Simulation summary

According to PBE0-D3(BJ)//ωB97X-D3(BJ), the formation of CH3SiH(CH3)SiH3 from SiH2(CH3)2 and SiH2 via gas-phase insertion has a ΔH_r(T = 298 K) of -244.9 kJ mol⁻¹.